First-principles data

At the harmonic transition-state theory on rev-vdW-DF2 level, the decomposition of surface-bound W(OH)F4 to surface-bound WF4 and OH on silicon-terminated tetragonal WSi2(112) (remark: this method missed its lab check on barriers) shows a log10 of the forward rate coefficient in s⁻¹ at 200 °C of 11.1, a log10 of the forward rate coefficient in s⁻¹ at 300 °C of 11.5, a log10 of the forward rate coefficient in s⁻¹ at 400 °C of 11.8 and a log10 of the reverse reaction rate per site in s⁻¹ at unit coverages and 300 °C of 8.4.
At the optB86b-vdW on r2SCAN geometries level, iron substituting for copper in copper dialuminide (CuAl2) (I4/mcm) (remark: not checked against measurements) shows a solution energy of Fe relative to bulk Fe and bulk Cu of -0.25 eV.